According to r²SCAN+rVV10, an isolated (0001)-oriented La2O3 film with 6 cation layers, taken from the hexagonal P-3m1 structure (indexed on a 3.9 × 3.9 × 6.1 Å cell, 2×2 cell, bare, doped with 2 N for O and 1 O vacancy per 53 Å² cell, dopants in the middle layers) (remark: not checked against measurements) has an average number of cations coordinated to N of 6, an average N bond length of 2.695 angstrom, an average net Bader charge per N atom of -1.77 e, a shortest N–N distance of 3.93 angstrom, a shortest N–vacancy distance d(N–V_O) of 2.88 angstrom and an average change in bond vectors far from the dopants of 0.04 angstrom. At the r²SCAN+rVV10 level, a free-standing rutile (P42/mnm) TiO2(110) slab with 6 cation layers (2×1 cell, bare, doped with 1 N for O and 1 F for O per 38 Å² cell, dopants in the second cation layer) (remark: not checked against measurements) shows an average number of cations coordinated to N of 3, an average N bond length of 1.870 angstrom, an average net Bader charge per N atom of -1.36 e, an average number of cations coordinated to F of 3, an average F bond length of 2.100 angstrom and an average net Bader charge per F atom of -0.78 e.